According to DFT (PBEsol), Sr$_{2}$KAsO (P4/mmm) has an orientationally averaged effective hole mass (harmonic average) of 0.272 m0, a Voigt–Reuss–Hill shear modulus of 34.14 GPa, a Young's modulus (Voigt–Reuss–Hill average) of 82.85 GPa, an elastic stiffness c11 of 102.4 GPa and an elastic stiffness c12 of 35.23 GPa.

According to r²SCAN+D3(BJ)+SOC, ordered CsGaSe$_{0.5}$Te$_{1.5}$ (C2) has an orientationally averaged effective hole mass (harmonic average) of 0.678 m0.

According to GLLB-SC, BeCaAsH (P3m1) has an orientationally averaged effective hole mass (harmonic average) of 1.130 m0.

At the TASK level, lanthanum silver cadmium phosphide (LaAgCdP$_{2}$) (P3m1) shows an orientationally averaged effective hole mass (harmonic average) of 0.309 m0.

According to mBJ, BeCdSSe (R3m) has an orientationally averaged effective hole mass (harmonic average) of 0.518 m0.

At the DFT (PBEsol) level, the Li-Y-Pd-Pb compound LiYPdPb (F$\bar{4}$3m) shows an orientationally averaged effective hole mass (harmonic average) of 0.232 m0, a Voigt–Reuss–Hill shear modulus of 44.22 GPa, a Young's modulus (Voigt–Reuss–Hill average) of 112.8 GPa, an elastic stiffness c11 of 120.5 GPa and an elastic stiffness c12 of 65.56 GPa.

According to AM05, Zn2OS (I-42d) has an orientationally averaged effective hole mass (harmonic average) of 0.464 m0.

At the LDA (VWN) level, K$_{2}$SCl$_{4}$ (I4/mmm) (remark: doubtful) shows an orientationally averaged effective hole mass (harmonic average) of 6.421 m0.

At the vdW-DF-cx level, InCaICl$_{2}$ (Cmc2$_{1}$) shows an orientationally averaged effective hole mass (harmonic average) of 2.442 m0 and a mixing energy relative to CaInCl$_{3}$ and CaInI$_{3}$ in the Cmcm structure of 5.860 meV per atom.

According to r2SCAN meta-GGA, GaAlPSb (P2221) has an orientationally averaged effective hole mass (harmonic average) of 0.195 m0 and a highest zone-center phonon frequency of the computed cell of 385.1 1/cm.

According to DFT (PBEsol), YHfSbO6 (P312) (remark: doubtful) has an orientationally averaged effective hole mass (harmonic average) of 2.751 m0.

At the DFT (PBEsol) level, the Ti-Au-In compound TiAuIn (F$\bar{4}$3m) shows an orientationally averaged effective hole mass (harmonic average) of 0.964 m0, a Voigt–Reuss–Hill shear modulus of 46.19 GPa, a Young's modulus (Voigt–Reuss–Hill average) of 122.7 GPa, an elastic stiffness c11 of 164.3 GPa and an elastic stiffness c12 of 96.41 GPa.

According to r2SCAN meta-GGA, ordered RbMgAs$_{0.5}$Sb$_{0.5}$ (P4mm) has an orientationally averaged effective hole mass (harmonic average) of 0.563 m0.

According to r2SCAN meta-GGA, cesium yttrium thallium sulfide (CsY$_{2}$TlS$_{4}$) (P$\bar{6}$m2) has an orientationally averaged effective hole mass (harmonic average) of 0.831 m0.

According to r²SCAN+D3(BJ), ordered CuBS$_{0.5}$Te$_{0.5}$Se (C2) has an orientationally averaged effective hole mass (harmonic average) of 0.288 m0.

At the TASK level, Sr$_{3}$BN$_{3}$ (P4/mmm) (remark: doubtful) shows an orientationally averaged effective hole mass (harmonic average) of 0.667 m0.

At the MGGAC level, Mg2Pb4Se5Te (P3m1) shows an orientationally averaged effective hole mass (harmonic average) of 0.920 m0.

At the r2SCAN meta-GGA level, ordered GaP$_{0.6}$As$_{0.4}$ (Cm) shows an orientationally averaged effective hole mass (harmonic average) of 0.213 m0, a Voigt–Reuss–Hill shear modulus of 53.68 GPa, a Young's modulus (Voigt–Reuss–Hill average) of 132.0 GPa, a Poisson's ratio ν$_{H}$ in the Hill approximation of 0.230 and an empirical-model Hv of 8.106 GPa.

According to DFT-LDA, HfAgPO$_{5}$ (C2/c) (remark: doubtful) has an orientationally averaged effective hole mass (harmonic average) of 3.512 m0.

At the DFT-LDA level, YAsO$_{3}$ (R3m) shows an orientationally averaged effective hole mass (harmonic average) of 2.168 m0, a Voigt–Reuss–Hill shear modulus of 22.40 GPa, a Young's modulus (Voigt–Reuss–Hill average) of 61.39 GPa, a highest zone-center phonon frequency of the computed cell of 767.7 1/cm, a Poisson's ratio ν$_{H}$ in the Hill approximation of 0.370 and a polycrystalline P-wave velocity of 5.041 km/s.

According to HLE16, ordered BeTe$_{0.5}$Se$_{0.5}$ (Cmmm) has an orientationally averaged effective hole mass (harmonic average) of 0.585 m0.

According to mBJ, AuAlS2 (I-42d) (remark: doubtful) has an orientationally averaged effective hole mass (harmonic average) of 1.502 m0.

According to PBEsol+D3(BJ), SrCaSnO4 (Pmc21) (remark: doubtful) has an orientationally averaged effective hole mass (harmonic average) of 2.466 m0.

At the DFT (PBEsol) level, CdSbO$_{2}$Cl (P2$_{1}$/m) shows an orientationally averaged effective hole mass (harmonic average) of 1.117 m0, a Voigt–Reuss–Hill shear modulus of 19.32 GPa, a Young's modulus (Voigt–Reuss–Hill average) of 52.02 GPa, a Poisson's ratio ν$_{H}$ in the Hill approximation of 0.346 and a polycrystalline P-wave velocity of 3.815 km/s.

At the DFT (PBEsol) level, half-Heusler CaLiP (F$\bar{4}$3m) (remark: doubtful) shows an orientationally averaged effective hole mass (harmonic average) of 2.268 m0.

At the MS0 level, lanthanum yttrium oxide (LaYO$_{4}$) (P1) shows an orientationally averaged effective hole mass (harmonic average) of 1.433 m0 and a mixing energy relative to LaO$_{2}$ and YO$_{2}$ in the Amm2 structure of 11.99 meV per atom.

According to TASK, mercury zinc telluride (HgZn$_{5}$Te$_{6}$) (P3m1) has an orientationally averaged effective hole mass (harmonic average) of 0.342 m0.

According to vdW-DF3-opt2, AgIO$_{3}$ (R3m) has an orientationally averaged effective hole mass (harmonic average) of 0.414 m0.

According to r2SCAN meta-GGA, AlGaS$_{2}$Se (Cm) has an orientationally averaged effective hole mass (harmonic average) of 1.047 m0.

According to r²SCAN+D3(BJ), ordered La$_{2}$Te$_{1.5}$Se$_{0.5}$S (Pm) has an orientationally averaged effective hole mass (harmonic average) of 1.670 m0, a highest zone-center phonon frequency of the computed cell of 214.2 1/cm and a mixing energy relative to La$_{2}$Te$_{2}$S and La$_{2}$Se$_{2}$S in the R$\bar{3}$m structure of 2.424 meV per atom.

According to r2SCAN meta-GGA, TiLuNO$_{2}$ (I2$_{1}$2$_{1}$2$_{1}$) has an orientationally averaged effective hole mass (harmonic average) of 0.867 m0.

According to WC, Ba$_{2}$CN$_{2}$Cl$_{2}$ (C2/m) (remark: doubtful) has an orientationally averaged effective hole mass (harmonic average) of 2.582 m0.